Simulation summary

crystal & case & theory & remark & ionization energy [eV] \\
\hline
ZrPtSe4 & ultrathin sheet & HSE06@PBE & - & 5.3 \\
KI & sheet, on the lattice of TlI & DFT (LDA) & - & 6.0 \\
Zr3S4Se2 & sheet & hybrid DFT (HSE06) & - & 6.4 \\
AsSbSeTe2 & sheet & WC & - & 5.0 \\
SnS2 & ultrathin sheet & DFT-PBE & - & 6.9 \\
PbO & ultrathin sheet & WC & - & 4.7 \\
Ge2SSe & sheet & rSCAN & - & 4.5 \\
TiSn2S6 & ultrathin sheet & DFT-PBEsol & - & 6.5 \\
LiBiCl4 & ultrathin sheet & DFT-PBEsol & - & 7.4 \\
ZrSe2 & ultrathin sheet, lattice fixed to that of PtSe2 & RPBE & - & 5.4 \\
TlGaSSe & ultrathin sheet & PBE+D4 & doubtful & 5.7 \\
MgCdBr4 & sheet & DFT-PBE & - & 7.2 \\